* Ge5SSe2Te2 in R3m, rhombohedral: DFT-r2SCAN volume 24.9 Å³ per atom